Calculated properties

r2SCAN meta-GGA predicts that La2Ni16Ga(11-23) surface (R3m) has a γ_surf of 1.85 J/m².